Ta on a lattice site in c-Si (charge 0, spin 1/2, about D2d symmetry, nucleus: Si with 4 Si at 2.35 to 2.36 Å, 3.88 Å from the atom with the most spin, mean of 4 alike) was studied in hybrid DFT (HSE06), where its net spin within the atom's Voronoi cell equals 0.000 electrons and its l = 1 component of the spin population in the atom's PAW sphere equals -0.001 electrons.
Within DD-PBE0 on HSE06 geometries, B on Si's site next to Sn on Si's site in α-quartz SiO2 (P3221) (charge 0, spin 1/2, about C1 symmetry, nucleus: Si with 4 O at 1.60 to 1.65 Å, 3.11 Å from the atom with the most spin) is found to have a net spin within the atom's Voronoi cell of -0.002 electrons.
The complex formed by O on the C site and a F interstitial in 4H-SiC (P6$_{3}$mc) (4H polytype, charge 0, spin 1/2, on the quasi-cubic site of C, about Cs symmetry, nucleus: Si with 4 C at 1.87 to 1.89 Å, 2.73 Å from the atom with the most spin, mean of 2 alike) was studied in hybrid DFT (HSE06), where its net spin within the atom's Voronoi cell equals 0.058 electrons, its s-orbital spin population in the atom's PAW sphere equals 0.001 electrons, its l = 1 component of the spin population in the atom's PAW sphere equals 0.004 electrons and its atomic d spin population ρ$_{d}$ (PAW sphere) equals 0.013 electrons.
The complex formed by Si on the Hf site and an O self-interstitial in baddeleyite-type HfO$_{2}$ (charge +1, spin 1/2, about C1 symmetry, nucleus: Hf with 7 O at 2.05 to 2.21 Å, 2.98 Å from the atom with the most spin) was studied in DD-PBE0 on HSE06 geometries, where its net spin within the atom's Voronoi cell equals 0.002 electrons.
Within hybrid DFT (HSE06), the complex formed by a Si-on-N antisite defect and a N vacancy in beta-Si$_{3}$N$_{4}$ (P6$_{3}$/m) (charge -3, spin 1/2, on the N site with 3 Si at a mean 1.74 Å and the N site with 3 Si at a mean 1.74 Å, about C1 symmetry, nucleus: Si with 3 Si at 2.18 to 2.20 Å, part of the defect, 3.39 Å from the atom with the most spin) is found to have a net spin within the atom's Voronoi cell of 0.042 electrons, a s-orbital spin population in the atom's PAW sphere of -0.002 electrons, a l = 1 component of the spin population in the atom's PAW sphere of -0.005 electrons and an atomic d spin population ρ$_{d}$ (PAW sphere) of 0.011 electrons.
An O vacancy in zircon-type HfSiO$_{4}$ (charge -1, spin 1/2, about Cs symmetry, nucleus: Hf with 7 O at 2.11 to 2.26 Å, 3.36 Å from the atom with the most spin) was studied in PBEsol on HSE06 geometries (remark: this charge is never the stable one), where its net spin within the atom's Voronoi cell equals 0.216 electrons.
Within DD-PBE0 on HSE06 geometries, Fe on the Si site in sinoite (Si$_{2}$N$_{2}$O) (charge -2, spin 2, about C1 symmetry, nucleus: Fe with 1 O at 1.88 Å and 3 N at 1.98 Å, part of the defect and with the most spin) is found to have a net spin within the atom's Voronoi cell of 3.650 electrons.
Within hybrid DFT (HSE06), interstitial P in zinc-blende InP (F-43m) (charge 0, spin 1/2, about Cs symmetry, nucleus: P with 1 P at 2.13 Å and 3 In at 2.45 to 2.94 Å, part of the defect and with the most spin) is found to have a net spin within the atom's Voronoi cell of 0.559 electrons, a s-orbital spin population in the atom's PAW sphere of 0.007 electrons, a l = 1 component of the spin population in the atom's PAW sphere of 0.287 electrons and an atomic d spin population ρ$_{d}$ (PAW sphere) of 0.002 electrons.
Within hybrid DFT (HSE06), F on the O site in A-type La$_{2}$O$_{3}$ (charge 0, spin 1/2, on the O site with 6 La at a mean 2.73 Å, about C3v symmetry, nucleus: La with 7 O at 2.37 to 2.86 Å, with the most spin, mean of 3 alike) (remark: this charge is never the stable one; the defect's images may have set the spin's place) is found to have a net spin within the atom's Voronoi cell of 0.092 electrons, a s-orbital spin population in the atom's PAW sphere of 0.001 electrons, a l = 1 component of the spin population in the atom's PAW sphere of 0.003 electrons, an atomic d spin population ρ$_{d}$ (PAW sphere) of 0.040 electrons and a f-orbital spin population in the atom's PAW sphere of 0.010 electrons.
Within r²SCAN on HSE06 geometries, P on Ge's site next to a vacancy of Si in zinc-blende SiGe (F-43m) (an ordered alloy, charge 0, spin 1/2, about Cs symmetry, nucleus: P with 3 Si at 2.30 Å, part of the defect, 3.86 Å from the atom with the most spin) is found to have a net spin within the atom's Voronoi cell of 0.010 electrons.